First-principles data

gas-phase reaction InF3 → InF2 + F by PBE0-D3(BJ) => R(In-F_LG) in the reactant, LG = leaving group 1.919 angstrom, total Wiberg-Mayer bond index to the leaving ligand 0.68, relaxed force constant of the bond that breaks 374 N/m, q_Bader(leaving ligand) in the reactant -0.69 e, bond snapping energy (electronic, unrelaxed fragments) 416 kJ mol⁻¹